DFT results

compound & symmetry & theory & result \\
\hline
AgPbRhF$_6$ & P4$_2$nm & r2SCAN & NN Rh–F separation 1.99 angstrom; NN Ag–F separation 2.39 angstrom; NN Pb–F separation 2.42 angstrom \\
Pb$_4$MnS$_5$ & I4 & r2SCAN+rVV10 & NN Mn–S separation 2.53 angstrom; NN Pb–S separation 2.82 angstrom \\
Cs2NaNdF6 & Fm-3m & r2SCAN & NN Nd–F separation 2.28 angstrom; NN Na–F separation 2.31 angstrom; NN Cs–F separation 3.25 angstrom \\
RbAc$_2$AlS$_5$ & I4/mcm & r2SCAN+rVV10 & NN Al–S separation 2.23 angstrom; NN Ac–S separation 2.95 angstrom; NN Rb–S separation 3.40 angstrom \\
Y2Ni3AuSi4 & P-4m2 & r2SCAN & NN Ni–Si separation 2.26 angstrom; NN Au–Si separation 2.46 angstrom; NN Y–Si separation 3.03 angstrom \\
alpha-PdCl$_2$ & - & r2SCAN+rVV10 & NN Pd–Cl separation 2.32 angstrom \\
LiBaHoS3 & Cmcm & r2SCAN & NN Li–S separation 2.37 angstrom; NN Ho–S separation 2.71 angstrom; NN Ba–S separation 3.16 angstrom \\
rhombohedral Br$_{6}$CeLi$_{2}$Rb & R$\bar{3}$ & r2SCAN+U & NN Li–Br separation 2.74 angstrom; NN Ce–Br separation 2.92 angstrom; NN Rb–Br separation 3.46 angstrom \\
ZrRhPdCu & Pmmm & r2SCAN & NN Pd–Cu separation 2.69 angstrom; NN Zr–Rh separation 2.69 angstrom \\
Ba$_2$PdPt$_4$In$_3$ & P$\bar{4}$m2 & r2SCAN & NN Pt–In separation 2.66 angstrom; NN Pd–Pt separation 2.76 angstrom; NN Ba–Pt separation 3.47 angstrom \\
Ni$_6$RhZn & P4/mmm & r2SCAN & minimum Ni–Ni interatomic distance 2.50 angstrom; NN Ni–Zn separation 2.50 angstrom; NN Ni–Rh separation 2.52 angstrom \\
ZrReSi$_2$ & Pbam & r2SCAN & minimum Si–Si interatomic distance 2.36 angstrom; NN Re–Si separation 2.42 angstrom; NN Zr–Si separation 2.75 angstrom \\
IrAu$_2$Sn$_6$ & Immm & r2SCAN & NN Ir–Sn separation 2.77 angstrom; NN Au–Sn separation 2.87 angstrom \\
BaPd2SnSe4 & I-42m & r2SCAN+rVV10 & NN Pd–Se separation 2.55 angstrom; NN Sn–Se separation 2.60 angstrom; NN Ba–Se separation 3.30 angstrom \\
Hf$_5$CrRu$_4$ & Pmma & r2SCAN & NN Hf–Cr separation 2.74 angstrom; NN Hf–Ru separation 2.79 angstrom \\
Sr$_3$Mg$_7$Ag$_2$ & R$\bar{3}$m & r2SCAN & NN Mg–Ag separation 2.85 angstrom; minimum Mg–Mg interatomic distance 3.15 angstrom; NN Sr–Ag separation 3.64 angstrom; NN Sr–Mg separation 3.70 angstrom \\
Rb$_2$NbBr$_6$ & I4/mmm & r2SCAN+rVV10 & NN Nb–Br separation 2.53 angstrom; NN Rb–Br separation 3.67 angstrom \\
BaTa3Se6 & P63/mcm & r2SCAN+rVV10 & NN Ta–Se separation 2.59 angstrom; NN Ba–Se separation 3.20 angstrom \\
Ba2Zn4Ga3Sn & P-4m2 & r2SCAN & NN Zn–Ga separation 2.63 angstrom; NN Zn–Sn separation 2.76 angstrom; NN Ba–Zn separation 3.46 angstrom \\
V$_3$CrB$_4$ & Pmm2 & r2SCAN & minimum B–B interatomic distance 1.78 angstrom; NN Cr–B separation 2.20 angstrom; NN V–B separation 2.21 angstrom \\
Sr$_3$Mg$_9$Zn$_2$ & Immm & r2SCAN & NN Mg–Zn separation 2.89 angstrom; minimum Mg–Mg interatomic distance 2.91 angstrom; NN Sr–Mg separation 3.48 angstrom; NN Sr–Zn separation 3.57 angstrom \\
Ba$_2$ScCl$_7$ & P2$_1$ & r2SCAN+rVV10 & NN Sc–Cl separation 2.41 angstrom; NN Ba–Cl separation 2.97 angstrom \\
NiPd$_5$Cu$_2$ & Pbam & r2SCAN & NN Ni–Pd separation 2.57 angstrom; NN Pd–Cu separation 2.61 angstrom \\
BaAu2InSe4 & I222 & r2SCAN+rVV10 & NN Au–Se separation 2.50 angstrom; NN In–Se separation 2.59 angstrom; NN Ba–Se separation 3.32 angstrom \\